{"formula": "H-passivated Si(111)", "case": "reaction H* + H* → H2(g) (recombinative desorption) at two neighbouring top atoms (Si-H and Ge-H), surface cell area 1.15 nm²", "xc": "transition-state theory on RPBE//r2SCAN+rVV10", "remark": "r2SCAN+rVV10 missed its lab check on barriers", "log₁₀ of the first-order rate constant for barrier crossing at 400 °C, in s⁻¹": -0.3, "log₁₀ of the first-order rate constant for barrier crossing at 600 °C, in s⁻¹": 3.0, "log₁₀ of the first-order rate constant for barrier crossing at 800 °C, in s⁻¹": 5.1, "log₁₀ of the first-order rate constant for barrier crossing at 1000 °C, in s⁻¹": 6.5}
{"formula": "OH-terminated amorphous SiO2 (4.1 OH/nm²)", "case": "reaction O-H* + O-InMe2* → (O)2InMe* + CH4 (later ligand exchange; following O-H* + InMe3 → O-InMe2* + CH4; the grafted In is bonded to one O of the surface), surface cell area 1.45 nm²", "xc": "transition-state theory on r2SCAN+rVV10", "remark": "this method missed its lab check on barriers; one patch of a glass that a learned potential made", "log₁₀ of the first-order rate constant for barrier crossing at 100 °C, in s⁻¹": 1.8, "log₁₀ of the first-order rate constant for barrier crossing at 200 °C, in s⁻¹": 4.1, "log₁₀ of the first-order rate constant for barrier crossing at 300 °C, in s⁻¹": 5.5, "log₁₀ of the first-order rate constant for barrier crossing at 400 °C, in s⁻¹": 6.6}